Computed values

1. BaAuZn2Ga in I4mm: r²SCAN (remark: metallic, and in good metals electrons carry most of the heat) bulk over shear modulus 3.89, longitudinal sound speed 3.17 km/s, transverse sound speed 1.39 km/s, mean sound speed 1.56 km/s, Debye temperature 166 K, minimum lattice thermal conductivity 0.42 W/(m K)
2. K6Fe2O5 in Cm: r²SCAN+U bulk over shear modulus 3.26, longitudinal sound speed 4.25 km/s, transverse sound speed 1.98 km/s, mean sound speed 2.23 km/s, Debye temperature 245 K, minimum lattice thermal conductivity 0.62 W/(m K)
3. Ni7AlP2 in I4/mmm: r²SCAN (remark: metallic, and in good metals electrons carry most of the heat) bulk over shear modulus 2.28, longitudinal sound speed 6.64 km/s, transverse sound speed 3.50 km/s, mean sound speed 3.91 km/s, Debye temperature 518 K, minimum lattice thermal conductivity 1.5 W/(m K)
4. C13H11ClO3 in P21: r²SCAN+rVV10 bulk over shear modulus 2.14, longitudinal sound speed 3.60 km/s, transverse sound speed 1.93 km/s, mean sound speed 2.16 km/s, Debye temperature 302 K, minimum lattice thermal conductivity 0.92 W/(m K)